optB86b-vdW predicts that ZrTiN₂ (#174) has a cell volume per atom of 11.8 A^3/atom. MACE-MPA-0 (machine-learned potential) predicts that AlAsO₄ (aluminium arsenate) (#227) has a Voigt-Reuss-Hill Poisson ratio ν_VRH of 0.351.